Formula  Space group  Functional  ΔE_f [eV per atom]
Ca6As2N  P21/c  r2SCAN+rVV10  -1.06
LaMgGa₂  #62  r2SCAN  -0.61